DFT (r2SCAN) run on Ir₃Sr₃Zn (Cmcm) finished: plasma frequency = 2.71 eV, root mean square (RMS) electron velocity on the Fermi surface = 3.59 ×10⁵ m/s, figure of merit ρ0λ = 27.1 ×10⁻¹⁶ Ω m², smallest principal plasma frequency = 2.55 eV, largest principal plasma frequency = 2.81 eV, product of bulk resistivity and mean free path (ρ0λ) along the optimal axis = 21.6 ×10⁻¹⁶ Ω m²